Crystal & Symmetry & System & Theory & Remark & E_f [eV per atom] \\
\hline
ZrAlFe4 & F-43m & 1 + 1 superlattice & PBE & doubtful: it includes the strain energy of another functional's geometry & -0.27 \\
ScLuO3 & P3m1 & - & PBE & - & -3.52 \\
SrPd2Ge2 & I4/mmm & - & PBEsol & doubtful: it includes the strain energy of another functional's geometry & -0.75 \\
ZrHfTiPdSi4 & Pm & m/n superlattice, m = 2, n = 2 & LDA & doubtful: it includes the strain energy of another functional's geometry & -0.68 \\
Al2SbAs & P-4m2 & m/n superlattice, m = 2, n = 2 & PBEsol & - & -0.24 \\
Cd2PCl & P3m1 & - & PBE & - & -0.40 \\
Cd2MnNiS4 & P3m1 & m/n superlattice, m = 2, n = 2 & LDA & - & -0.44 \\
TaNb5C6 & P-62m & - & LDA & doubtful: it includes the strain energy of another functional's geometry & -0.53 \\